compound  space group  system  method  remark  result
K2CdSnS4  I-4  (100) surface, 10.9 Å film  DFT-r2SCAN  -  ionization potential 6.04 eV
YSc2InN  P4/mmm  -  PET-MAD-S 1.6 (machine-learned potential)  -  volume 19.4 Å^3/atom
ordered AlAs0.5Sb0.5  #122  Ga dopant on an Al site (Ga_Al), 1 of 20 replaced  DFT-r2SCAN  -  substitutional energy 0.23 eV
WP2(100) slab  #12  film 11.1 angstroms in thickness  DFT-r2SCAN  -  density of states N(E) averaged over approximately E_F ± 0.2 eV 0.397 states/eV per atom
In2GaP3  #146  -  DFT-HSE06  -  computed maximum bandgap in the neighbourhood of the Fermi energy 1.497 eV; computed energy gap between occupied and unoccupied states 1.497 eV
SrScPO  Pmc21  neutral O interstitial, 32-atom cell, from the pure elements  DFT-PBEsol  -  formation energy E_f -2.68 eV
LaPdIn4Ga2  P4/mmm  Cd substituting for In, 1 in 16  DFT-PBEsol  -  substitutional energy 0.02 eV
Ti2CrCo  Fm-3m  -  DFT-PBEsol  -  volume 12.9 Å^3/atom
Mn3Al8CdSi  #8  dopant pair: middle  DFT-r2SCAN  doubtful: the moment doesn't fit the electron count, so bands are partly filled on this k-mesh  total magnetization of the cell 10.78 Bohr magnetons; max. atomic spin moment m_s 2.165 Bohr magnetons
Mo5B2P  #69  Ga dopant on a B site (Ga_B), 1 of 8 replaced  DFT (LDA)  doubtful: it includes the strain energy of another functional's geometry  substitutional energy 2.30 eV
Hf4ZrSe10  C2/m  sheet, 1 layer  PBE0@PBE  -  EA 4.30 eV
TaTi2C3(10-10) slab  #164  film 10.7 angstroms in thickness  r2SCAN+SOC  -  work function φ 4.13 eV
Ca4Au3Sb  I4/mmm  Pt substituting for Au (14-fold site), 1 in 12  DFT-PBEsol  -  substitutional energy 0.23 eV
Hf4TiN4(001) slab  #87  film 4.5 angstroms in thickness  TM  -  density of states N(E) averaged over approximately E_F ± 0.2 eV 0.433 states/eV per atom
Ba2Ca2SbBiS  I4mm  N substituting for S, 1 in 5  optB88-vdW  doubtful: it includes the strain energy of another functional's geometry  substitutional energy 1.80 eV
La2Hf2O5Se2  I4/mmm  (101) surface, 4.0 Å film  N12  -  computed band-gap energy 2.24 eV
ordered PbSnS0.5Te0.75Se0.75  #10  -  DFT-r2SCAN  -  formation energy -0.45 eV atom⁻¹
Lu2HfIn5  Cmmm  -  optB88-vdW  -  density of states N(E) averaged over approximately E_F ± 0.4 eV 0.637 states/eV per atom
CdHg6SeTe6  Imm2  -  PET-OMat-S+D3(BJ) (machine-learned potential)  -  volume 34.2 Å^3/atom
L12 YbAl3(111) slab  -  film 9.7 angstroms in thickness  MS-B86bl  -  work function φ 3.51 eV
IrCo5Al6(010) slab  #65  film 18.2 angstroms in thickness  vdW-DF-cx  doubtful: it includes the strain energy of another functional's geometry  surface formation energy 2.58 J m-2
MgCdZn2Se4  Cm  (010) surface, 6.2 Å film  r2SCAN+D3(BJ)-ATM  doubtful: it includes the strain energy of another functional's geometry  surface formation energy 0.55 J m-2
Ge2Si2C(100) slab  #44  film 5.4 angstroms in thickness  DFT-HSE06  doubtful: it includes the strain energy of another functional's geometry  surface formation energy 1.30 J m-2
ordered Nb2W2.5Mo0.5  #123  Ta dopant on a Nb site (Ta_Nb) (site 1 of 2), 12.5% Ta-doped  DFT-r2SCAN  -  density of states N(E) averaged over approximately E_F ± 0.4 eV 0.563 states/eV per atom